Calculations on CuHgF7 (space group P21) with SCAN yield a V/N of 14 Å^3/atom. Calculations on tetragonal Nb-Fe-Sn compound NbFeSn4 (space group P4/nbm) with r2SCAN yield a V/N of 21 Å^3/atom. With r2SCAN, we obtain for Mo7C2 (space group I4/mmm) a V/N of 14 Å^3/atom. With r2SCAN+rVV10, we obtain for monoclinic Nb2O7Sb2 (space group C2/c) (no spin) a V/N of 14 Å^3/atom.